DFT-HSE06 gives chromium at the niobium position (Cr_{Nb}) in Mo₃Nb₂Ti (P4/mmm) (site fraction 1/8) an electronic DOS in a window of about ±0.4 eV centered on the Fermi energy of 0.858 states/eV per atom.
DFT-r2SCAN gives tellurium at the antimony position (Te_{Sb}) in MgNaSb (P4/nmm) (site fraction 1/16) an a of 4.640 Å, a unit-cell edge length c of 7.653 Å, a ⟨d⟩ from the doped site to its 9 NNs of 3.270 Å and a relative change in volume per atom of 0.174 %.